Calculated properties

cubic CdF2 was studied in PBEsol, where its lowest zone-centre optic mode frequency (negative when imaginary) equals 214.9 cm⁻¹, its average high-frequency dielectric constant equals 2.912, its orientationally averaged refractive index in the long-wavelength limit equals 1.706 and its extraordinary minus ordinary refractive index equals 0.000. Experiment gives CdF2 (Fm-3m) an electronic permittivity of 2.4 (fluorite) and a refractive index of 1.56 (C1 (fluorite), at 589 nm).
Within PBE, CaAl2Si2-type BaMg2As2 is found to have a K_0 of 45 GPa.